Q: What does LAK on r2SCAN geometries give for an O atom (bonded to 1 In, 1 Ga and 2 Zn; 3.31 Å from the defect) at interstitial H (charge -1; as H on metal; nearest metals Ga at 1.7 Å, In at 2.0 Å, In at 2.4 Å, In at 3.2 Å and Ga at 3.4 Å) in low-density amorphous structure of InGaZnO4 at 4.75 grams per cubic centimetre (remark: such values missed their lab check; a learned potential made the glass; usually not the lowest form at this charge)?
A: The quadrupole coupling C_Q of ¹⁷O is -2.24 MHz.